Computed values

| Formula | Space group | System | Theory | Remark | Density of states within about 0.4 eV of the Fermi level [states/eV per atom] |
|---|---|---|---|---|---|
| rocksalt ZrN | - | neutral O<sub>i</sub>, supercell of 32 atoms | DFT-PBE | - | 0.331 |
| tetragonal Zr<sub>2</sub>N | P4<sub>2</sub>/mnm, tetragonal | neutral O<sub>i</sub>, supercell of 24 atoms | DFT-PBE | - | 0.479 |
| orthorhombic Pt<sub>2</sub>GeSi | Pmn2<sub>1</sub>, orthorhombic | - | DFT-PBE | - | 0.272 |
| Ir4Pd4Ge3Si5 | Pm | - | DFT-PBEsol | - | 0.259 |
| trigonal Ti<sub>2</sub>HfCN<sub>2</sub> | P3m1, trigonal | P<sub>N</sub> (next to 3 Hf and 3 Ti), x_P = 25% | LDA+SOC | - | 0.330 |
| diamond-cubic Ge | - | In<sub>Ge</sub>, 1 in every 32 substituted | DFT-PBE | - | 0.111 |
| tetragonal HfSiTe | P4/nmm, tetragonal | neutral V<sub>Hf</sub>, supercell of 24 atoms | optB88-vdW | - | 0.386 |
| orthorhombic Au<sub>3</sub>CuNi<sub>2</sub>Sn<sub>2</sub> | Amm2, orthorhombic | - | DFT-PBEsol | - | 0.496 |
| orthorhombic Mg<sub>6</sub>GaSb | Pmm2, orthorhombic | - | DFT-PBE | - | 0.423 |
| trigonal GeSSe | P-3m1, trigonal | neutral V<sub>Se</sub>, supercell of 54 atoms | vdW-DF-cx | - | 0.160 |
| tetragonal SrCaCu<sub>2</sub>O<sub>4</sub> | P4/mmm, tetragonal | - | PBE+D3(BJ) | - | 0.174 |
| monoclinic HfZrNbN<sub>3</sub> | C2, monoclinic | Ta<sub>Zr</sub>, 1 in every 5 substituted | DFT-r2SCAN | - | 0.306 |
| tetragonal TiNiSi<sub>2</sub> | P4/mmm, tetragonal | Pd<sub>Ni</sub>, 1 in every 8 substituted | DFT-PBEsol | - | 0.524 |
| monoclinic Ru<sub>3</sub>Rh<sub>2</sub>Al<sub>5</sub> | C2/m, monoclinic | Sn<sub>Al</sub> (next to 4 Rh and 4 Ru), x_Sn = 20% | DFT-PBEsol | - | 0.294 |
| 1T-PtSe2 | P-3m1 | P substituting for Se, under -1.5% of biaxial strain in the (0001) plane, 1 in 18 | DFT-PBE | doubtful: the average over energy may be far from the value at the Fermi level itself, and can even change the other way | 0.243 |
| Ge11C | P3m1 | - | DFT-r2SCAN | - | 0.097 |